{"formula": "Ba3CuAg", "sg": "C2/m", "xc": "r2SCAN+rVV10", "Vzz at the Cu nucleus [×10²¹ V/m²]": -4.55, "asymmetry parameter of the electric field gradient at Cu": 0.82, "modulus of the copper nuclear quadrupole coupling e²Qq/h [MHz]": 24.2, "highest zero-field quadrupole resonance frequency of the Cu nuclei [MHz]": 13.4, "Vzz at the Ag nucleus [×10²¹ V/m²]": -4.50, "asymmetry parameter of the electric field gradient at Ag": 0.29}
{"formula": "Cu2ZnSnSe2S2", "sg": "Fmm2", "xc": "DFT-r2SCAN", "one-dimensional r.m.s. amplitude of vibration of copper atoms at 0 K [angstrom]": 0.054, "one-dimensional r.m.s. amplitude of vibration of zinc atoms at 0 K [angstrom]": 0.049, "one-dimensional r.m.s. amplitude of vibration of tin atoms at 0 K [angstrom]": 0.038, "one-dimensional r.m.s. amplitude of vibration of selenium atoms at 0 K [angstrom]": 0.042, "one-dimensional r.m.s. amplitude of vibration of sulfur atoms at 0 K [angstrom]": 0.051}